Calculated properties

Crystal, System, Method, Remark, Result
hydrogen-passivated germanium (111) surface, "reaction SiHCl3(g) + H* → SiHCl2* + HCl(g) (exchange with a surface group; the two bonds swap partners) at a surface Ge atom, A = 1.25 nm² per surface cell", RPBE//r2SCAN+rVV10, not checked against measurements, "surface reaction barrier from the adsorbed reactant, E_act 2.29 eV; ΔE‡ measured from the infinitely separated reactants 2.48 eV; Eb,rev referenced to the adsorbed products 1.62 eV; overall reaction barrier, maximum energy rise from any state to a subsequent state, including product desorption 2.48 eV"
otherwise H-covered Si(001)-2×1, "reaction Si2H6(g) → SiH3* + SiH3* (dissociative adsorption; SiH3 goes to the Sb atom and SiH3 to the Si atom) at the two atoms of one dimer (bare Si and bare Sb), 2.36 nm² cell", rev-vdW-DF2//r2SCAN+rVV10, r2SCAN+rVV10 missed its lab check on barriers; other bonds change too; the surface rearranged as it relaxed, "energy barrier measured from the start of the path 0.77 eV; ΔE‡ measured from the infinitely separated reactants 0.49 eV; Ea,rev 0.88 eV; energetic span δE, max(Ej − Ei) with state j after state i 0.77 eV"